First-principles data

rutile TiO2 (space group P42/mnm); PET-OMAD-S (machine-learned potential); energy relative to the anatase structure: 17.47 meV/atom